Compound & Case & Method & Remark & co-adsorption energy of both molecules before reaction (negative if bound) [eV] & Reaction energy at infinite separation of both reactants and products [eV] & Reaction energy from the separated reactants to the separated products, at the best site found [eV] & Final-state energy before desorption, relative to the separated reactants [eV] \\
\hline
hydroxylated tetragonal SrTiO$_3$(001), SrO termination, with 3.3 and 3.3 nm⁻² of two-Sr-bridging and lattice OH, respectively & etch step *Ti + *OH + HF(g) + NH3(g) → *Ti-F + H2O(g) + NH3(g) (HF turning OH into H2O, with NH3 as the proton's relay, with its F going to Ti), A = 1.21 nm² per surface cell & rev-vdW-DF2//r2SCAN+rVV10 & not checked against measurements; the surface is metastable, as it has a lower form & -1.41 & 0.18 & -0.30 & -1.15 \\